an O vacancy near the interface of amorphous ZrO2 on amorphous Al2O3, 1.8 Å into the amorphous ZrO2 from interface 1, at a site bonded to 4 Zr by TASK (remark: one site in one model; the glass itself may hold the carrier; the same calculation in HSE06 missed its lab check) → transition level above valence band of amorphous ZrO2 (+1/0) 4.16 eV
vacant O site near the boundary between non-crystalline ZrO2 and non-crystalline SiO2, 0.3 Å deep in the a-ZrO2 layer measured from interface 1, bonded to 1 Si and 1 Zr by r²SCAN (remark: one site in one model; a metastable level in HSE06; the same calculation in HSE06 missed its lab check) → transition level above valence band of amorphous ZrO2 (+1/0) 1.79 eV